Calculated properties

Ge1 Mo1 Nb2 S6 (P6322)
functional: DFT-r2SCAN
D_calc: 4.70 g/cm^3
decomposition energy (negative if stable): 13 meV atom⁻¹
crystal binding energy relative to isolated atoms: 5.04 eV/atom

indium molybdenum telluride InMo3Te3 (P63/m), hydrogen interstitial
functional: r2SCAN+rVV10
relaxation volume of one H interstitial: 1.4 Å3
Δμ_tot of the cell upon incorporation of a single H atom: 0.00 μB

barium yttrium copper telluride BaYCuTe3 (Cmcm)
functional: the study of doping limits (r2SCAN+rVV10, against HSE06's band edges)
p-type dopability limit above the valence band edge: -0.34 eV
depth of the n-type pinning level below the bottom of the conduction band: 0.32 eV

C2 Sb1 Ti3 (P63/mmc)
functional: DFT-r2SCAN
elastic shear modulus: 97 GPa
Young modulus: 245 GPa

cesium mercury tin sulfide Cs2HgSnS4 (P2/c)
functional: r2SCAN+rVV10
total magnetic moment per atom: 0.00 μ_B/atom

rubidium copper sulfide RbCuS4 (C2/c)
functional: DFT-HSE06
calculated energy gap: 2.22 eV

scandium titanium tantalum carbide ScTi2TaC4 (R-3m)
functional: DFT-r2SCAN
formation energy from the elements: -0.83 eV/atom

Li8Hf7N12 (C2/m)
functional: DFT-r2SCAN
D_calc: 8.60 g/cm^3
crystal binding energy relative to isolated atoms: 5.77 eV/atom

Li2MgHfZrN4 (P2/c), start: r²SCAN
functional: G0W0 from r2SCAN
min. E_g^dir (G0W0, r2SCAN start): 2.72 eV
ΔE_g (direct minus fundamental, G0W0 from r²SCAN): 0.13 eV

bismuth scandium sulfide BiScS3 (R3c), (01-12) surface
functional: DFT-r2SCAN
γ_surf: 0.39 J/m2

nickel ruthenium aluminum telluride Ni5RuAl3Te (P4/nmm)
functional: DFT-HSE06
volume: 14.9 A^3/atom

Ge1 O5 Tm2 (Pnma)
functional: DFT-r2SCAN
volume: 12.5 A^3/atom